DFT results

LAK on r²SCAN geometries predicts that a Zn atom (bonded to 3 O; 3.38 Å from the defect) at an O vacancy holding one H (charge -1; as H on metal; the missing O was bonded to 3 In; nearest metals In at 2.0 Å, In at 2.2 Å, In at 2.3 Å, Ga at 3.2 Å and Zn at 3.6 Å) in underdense amorphous InGaZnO4 of density 4.75 g/cm³ (remark: such values missed their lab check; a learned potential made the glass; it may ionize in a larger cell; metals trap two of the electrons, and in HSE06 such forms are almost never as stable as charge +1) has an electric quadrupole interaction constant C_Q(⁶⁷Zn) of 51.6 MHz.